Computed values

Calculations on antiperovskite Mg3SbN with r²SCAN (remark: without LO-TO splitting) yield a highest optical phonon frequency at Γ of 452 cm^-1.